Simulation summary

Crystal	Symmetry	Case	Theory	Remark	Result
gas-phase ion-pair formation e⁻ + MoCl3(NMe2) → MoCl3⁻ + NMe2⁺ + e⁻	-	-	PBE0-D3(BJ)//ωB97X-D3(BJ)	not checked against measurements; a ground state's spin is unsure; the ion is taken intact, though it has a lower isomer	0 K thermochemical threshold energy 9.09 eV
NH2/NH-terminated β-Si3N4(0001) (6.0 NH2 nm⁻², 6.0 NH nm⁻²)	-	band of the symmetric N-H stretch of hydrogen-bonded NH2 bonded to two Si (one mode per cell) at the reacting site after the step N-MoF5* + NH3 → N-MoF4(NH2)* + HF (earlier: MoF6 binds at N-H and loses F as HF; one surface proton had also moved), 1.5 nm² cell	r2SCAN+rVV10	such values missed their lab check in r2SCAN+rVV10; the product may have lower forms	wave number (harmonic) 3129 cm^-1; harmonic frequency with H replaced by D 2266 cm^-1
In-Ga-Zn oxide (amorphous, 2:1:3 metal atomic ratio)	-	O atom (bonded to 2 In and 2 Ga; 3.72 Å from the defect) at an O vacancy (charge +2; the missing O was bonded to 2 In, 1 Ga and 1 Zn; nearest metals In at 2.2 Å, Ga at 2.3 Å, In at 2.3 Å, Zn at 2.9 Å and Zn at 3.4 Å)	r²SCAN	not checked against measurements; a learned potential made the glass; includes a lasting rearrangement of the glass; without the cell's charged background, about 0.2 eV higher per unit of positive charge; with the core hole its sign may differ	initial-state O 1s binding energy relative to the average for oxygen in the defect-free film -0.21 eV; initial-state O 1s core-level shift (CLS) from the same atom's binding energy in the pristine structure 0.00 eV
the aqueous cleavage of the Si-Sn bond of SiH2(OH)-SnH3 (a cluster model of SiGeSn) by F⁻	-	3 further explicit waters, etchant at 1 mol/L, direct path with no adduct	DLPNO-CCSD(T)/CBS//B3LYP-D4 plus ωB97M-V/SMD solvation	this method missed its lab check; a lower path may exist	ΔG‡(25 °C, largest rise from reactants or any earlier minimum) 55.1 kJ mol⁻¹; log10 k (Eyring, per bond, k in s⁻¹, 25 °C, 1 M etchant) 3.1
the gas-phase dissociation TiF3(NH2)⁺ → TiF2(NH2) + F⁺	-	-	ωB97M-V//ωB97X-D3(BJ)	not checked against measurements	dissociation energy at 0 K 12.93 eV
V–O bond cleavage in VO(OH)2-OVO(OH)2 (a cluster model of V2O5) by HF2⁻ in aqueous solution	-	3 further explicit waters, etchant at 1 mol/L, a path on which the metal first binds the new group	ωB97M-V/C-PCM//B3LYP-D4	this method missed its lab check; includes the metal's uptake of water; the metal may hold too few waters; forms with a further bridge, which can be much lower, were left out	Gibbs energy change ΔG for forming the prereaction complex from the separated reactants at 25 °C 17.7 kJ mol⁻¹; Gibbs free energy difference ΔG at 25 °C of transition state 1 (V-F formation accompanied by H transfer) with respect to the sum of the isolated reactants 52.1 kJ mol⁻¹; ΔG of the first intermediate (bond unbroken, new non-aqua ligand on the metal) vs. separated reactants at 25 °C -2.0 kJ mol⁻¹; ΔG‡ of TS2 (V–F bond making with H transfer, 25 °C) measured from the separated reactants 16.1 kJ mol⁻¹; relative Gibbs energy ΔG of INT2 (bond uncleaved, incoming non-water group bound to the metal, 25 °C, separated reactants as zero) 15.1 kJ mol⁻¹; ΔG(TS3, V–O cleavage) vs. separated reactants at 25 °C 19.4 kJ mol⁻¹
bixbyite indium(III) oxide	-	Bi incorporated on the In sublattice, charge +2, on the In site with 6 O at 2.18 Å, atom: In with 6 O at 2.10 to 2.30 Å, 3.4 Å from the defect	r²SCAN	-	ground-state q_Bader(In) 1.93 e; Δq_Bader(In) relative to the pristine bulk 0.00 e
CuAu-I Ga0.5Al0.5As	-	Cu interstitial, an ordered alloy	r²SCAN	-	Bader charge of the Cu atom in charge state +1 0.23 e; Bader charge of the Cu atom in charge state 0 0.03 e
product complex for SiCl3(CH2CH2CH3) + Si(OH)(OSiH3)3 → SiCl2(OH)(CH2CH2CH3) + SiCl(OSiH3)3 in the gas phase	-	singlet; second reactant: a molecular model of a lone silanol; surface modeled: silica	r2SCAN-D4//ωB97X-D3(BJ)	not checked against measurements	H_rel (298 K, separated reactants as zero) -31.7 kJ mol⁻¹
the reaction CH3N(C)CH2CCH* → CH3N(C)CH2C* + CH* on Ni(111)	-	-	rev-vdW-DF2	not checked against measurements	energy of reaction with all species adsorbed separately 0.43 eV
amorphous Al2O3 with 7.2 OH/nm²	-	MoO2Cl2 adsorbed on a full inhibitor layer of pivalic acid (bound by tBuCOOH + OH* → C5H9O2* + H2O; 3.6 per nm²), less one molecule per cell,, 1.11 nm² cell	r2SCAN+rVV10	one patch of a glass that a learned potential made; the slab has a lower form	shortest O–H distance between the molecule and the surface (O in the molecule, H in the surface) 1.98 angstrom; shortest Mo–O distance between the molecule and the surface (Mo in the molecule, O in the surface) 2.18 angstrom; shortest O–Al distance between the molecule and the surface (O in the molecule, Al in the surface) 2.00 angstrom; z(Mo, precursor) − z(top heavy atom, undisturbed layer) -1.9 angstrom; adsorbate net charge from Bader analysis -0.18 e
ordered Ga0.125Al0.875N	Cm	W incorporated on the Ga sublattice, an ordered alloy	HSE	-	nearest-neighbour distance dNN of W (neighbour: N), charge 0 2.00 angstrom; off-center displacement of W (charge state 0) 0.21 angstrom; nearest-neighbour distance dNN of W (neighbour: N), charge -1 2.04 angstrom; off-center displacement of W (charge state -1) 0.53 angstrom; nearest-neighbour distance dNN of W (neighbour: N), charge -2 2.10 angstrom; off-center displacement of W (charge state -2) 0.25 angstrom
reaction of adsorbed cyclo[CH(O)CHCHCHCHCHCHCH] with adsorbed O to adsorbed cyclo[C(O)CHCHCHCHCHCHCH] and OH on Cu(111)	-	-	harmonic transition-state theory on optB88-vdW//rev-vdW-DF2	the same calculation in rev-vdW-DF2 missed its lab check on barriers	log10 of the forward rate constant in s⁻¹ at 200 °C, per site at unit coverages 5.1; log10 of the forward rate constant in s⁻¹ at 300 °C, per site at unit coverages 6.6; log10 of the forward rate constant in s⁻¹ at 400 °C, per site at unit coverages 7.7; lg(k_rev/s⁻¹) at 300 °C, site-normalised, unit coverages -3.3
bare TiN(100) surface	-	reaction C2H3O2* → C2H3O* + O* at a full inhibitor layer of acetic acid (bound by AcOH → C2H3O2* + ½ H2; 5.6 per nm²), 1.78 nm² cell	RPBE//r2SCAN+rVV10	r2SCAN+rVV10 missed its lab check on layers' densities and losses; the products may lie far above their lowest places	energy of reaction to the adsorbed products 2.27 eV
a-InGaZnO4	-	Zn atom (bonded to 4 O; to 5 O without the defect; 3.29 Å from the defect) at interstitial H (charge -1; as a hydroxyl; nearest metals Zn at 2.4 Å, Ga at 2.7 Å, In at 2.8 Å, In at 2.9 Å and Zn at 3.3 Å)	LAK on r2SCAN geometries	such values missed their lab check; a learned potential made the glass; metals trap two of the electrons, and in HSE06 such forms are almost never as stable as charge +1; includes a lasting rearrangement of the glass	QCC C_Q for Zn-67 43.4 MHz
hafnia	Pca21	defect pair of Al incorporated on the Hf sublattice and Si incorporated on the Hf sublattice, charge -3, C1 symmetry, local vibrational mode: the 2nd highest of 2	r²SCAN	may lie within the host's longitudinal optical band	fractional contribution to the kinetic energy of the mode from one oxygen atom located 1.71 Å from the defect silicon 0.62; mode kinetic energy fraction on the defect Si 0.14; fractional contribution to the kinetic energy of the mode from one oxygen atom located 1.97 Å from the defect aluminum 0.05; mode kinetic energy fraction on the defect Al 0.03